Compound & Space group & Case & Method & Remark & Result & observed \\
\hline
YInO3 & P63cm & Ru substituting for In, 1 in 6 & r2SCAN & - & net spin moment of the cell 3 μB & - \\
rutile TiO2 & P42/mnm & (110) surface, 13.0 Å film & LDA & - & electron affinity 5.66 eV & TiO2 (rutile, P42/mnm): electron affinity 4 eV (single crystal, vacuum-reduced n-type, derived using Au work function 4.9 eV, Au Schottky barrier height) \\
CuNiO$_{2}$(1 0 0) surface & C2/m, No. 12 & slab thickness = 4.8 Å & LDA & - & magnetic moment 0.00 μB per atom & - \\
InGaPSb & I2$_{1}$2$_{1}$2$_{1}$, No. 24 & S at the P position, 1-in-8 replacement & r2SCAN & - & lattice constant a 6.018 Å; lattice constant b 6.046 Å; lattice constant c 12.02 Å; mean distance from the doped site to its 4 nearest neighbours 2.575 Å; change in volume per atom 1.144 % & - \\
Co$_{2}$AgCu & R3m, No. 160 & - & EAM (force field) & - & elastic constant C44 35.12 GPa; Poisson's ratio (Hill average) 0.362; longitudinal speed of sound in a polycrystal 4.597 km/s; transverse speed of sound in a polycrystal 2.135 km/s; elastic Debye temperature 303.7 K & - \\
Zr$_{8}$Bi(0 0 1) surface & I4/mmm, No. 139 & slab thickness = 6.3 Å & HSE06 & doubtful: it includes the strain energy of another functional's geometry & surface energy 1.48 J/m² & - \\
Tl$_{4}$ZrTe$_{4}$(1 1 0) surface & C2/m, No. 12 & slab thickness = 12.1 Å & LDA & - & theoretical smallest direct gap 0.805 eV & - \\
delafossite CuAlO2 & R-3m & - & B1WC & - & theoretical widest gap near the Fermi level 3.368 eV; theoretical gap between filled and empty levels 3.368 eV & - \\
Zr$_{3}$ZnN(1 1 0) surface & Cmcm, No. 63 & slab thickness = 12.7 Å & HSEsol & doubtful: it includes the strain energy of another functional's geometry & surface energy 2.33 J/m² & - \\
Co$_{2}$Se$_{3}$(0001) surface & R-3c, No. 167 & slab thickness = 5.2 Å & r2SCAN & doubtful & surface energy 0.59 J/m² & - \\
Sb$_{3}$Te$_{2}$ & R-3m, No. 166 & neutral Sb vacancy (6-fold site), 65-atom supercell, Te-rich conditions & SOGGA & doubtful: it includes the strain energy of another functional's geometry & formation energy 2.24 eV & - \\
Mn$_{3}$N$_{2}$ & P4/mmm, No. 123 & Y at the Mn position (14-fold site), 1-in-24 replacement & PBEsol & - & lattice constant a 2.830 Å; lattice constant c 12.03 Å; mean distance from the doped site to its 2 nearest neighbours 2.183 Å; change in volume per atom 5.220 % & - \\
WTi$_{2}$O$_{6}$ & - & (10-10)-oriented film, film thickness ~13 Å, plane indexed on the ordered lattice, V replacing the outermost Ti atoms & HISS & - & theoretical band gap 0.00 eV & - \\
TiPdAu2 & Pmmn & - & HSE06 & doubtful: it includes the strain energy of another functional's geometry & formation energy -0.49 eV per atom & - \\
permingeatite (Cu$_{3}$SbSe$_{4}$) & - & Re at the Cu position (site 2 of 2), 1-in-12 replacement & r2SCAN & - & lattice constant a 5.671 Å; lattice constant c 11.51 Å; mean distance from the doped site to its 4 nearest neighbours 2.338 Å; change in volume per atom 2.180 % & - \\
Sc$_{3}$AsTe(1 0 0) surface & P2$_{1}$/m, No. 11 & slab thickness = 6.4 Å & r2SCAN+SOC & - & theoretical band gap 0.00 eV & - \\
CdGa2HfO6 & P-3m1 & (10-10) surface, 11.9 Å film & HSE06 & - & ionization energy 6.50 eV & - \\
Nb$_{4}$Mo(1 0 0) surface & I4/m, No. 87 & slab thickness = 10.9 Å & r2SCAN & - & surface energy 2.71 J/m² & - \\
Mo3InS3 & P63/m & - & r2SCAN & - & lattice constant a 8.717 Å; lattice constant c 4.433 Å & - \\
CaP$_{4}$(0 1 0) surface & P2$_{1}$/c, No. 14 & slab thickness = 12.9 Å & HSE06 & - & theoretical band gap 1.38 eV & - \\
RuIr2Co & Cm & (010) surface, 4.0 Å film & PBEsol & - & surface energy 3.33 J/m² & - \\
Cu$_{4}$MnTe$_{2}$Se$_{2}$ & C2, No. 5 & - & HSE06 & - & theoretical band gap 0.00 eV & - \\
VCuGa$_{2}$ & P4/mmm, No. 123 & neutral Ga vacancy, 32-site supercell, all Δμ = 0 relative to the elemental phases & PET-MAD-S 1.6 (machine-learned potential) & - & formation energy 1.63 eV & - \\
TiIrCoAl & P4mm, No. 99 & - & MACE-MPA-0 (machine-learned potential) & - & bulk modulus 208 GPa & - \\
SrAuAg2 & R3m & (11-20) surface, 9.3 Å film & r2SCAN & - & work function 3.67 eV & - \\
NbCu2 & P63/mmc & - & PBEsol & - & elastic constant C33 314.3 GPa; elastic constant C44 79.77 GPa; Poisson's ratio (Hill average) 0.314; longitudinal speed of sound in a polycrystal 5.655 km/s; transverse speed of sound in a polycrystal 2.942 km/s; elastic Debye temperature 413.7 K & - \\
ScIrCoSn(1 1 0) surface & F-43m, No. 216 & slab thickness = 4.4 Å & PBEsol & - & surface energy 1.44 J/m² & - \\
Au$_{2}$Ag & Cmcm, No. 63 & - & WC & doubtful: it includes the strain energy of another functional's geometry & formation energy -0.05 eV per atom & - \\
Ca3Al2Ge4 & C2/m & (010) surface, 4.1 Å film & r2SCAN & - & surface energy 0.99 J/m² & - \\
I & P2/c, No. 13 & neutral I interstitial, 32-site supercell, all Δμ = 0 relative to the elemental phases & PBEsol+D3 & doubtful: it includes the strain energy of another functional's geometry & formation energy 0.96 eV & - \\
CaCrMnP2 & I-4m2 & Sr substituting for Ca, 1 in 5 & MS-B86bl & doubtful: it includes the strain energy of another functional's geometry & substitution energy 0.36 eV & - \\
Zr2Cu2Ga3 & P21/m & neutral Ga interstitial, 28-atom cell, from the pure elements & PBEsol & - & formation energy 1.03 eV & - \\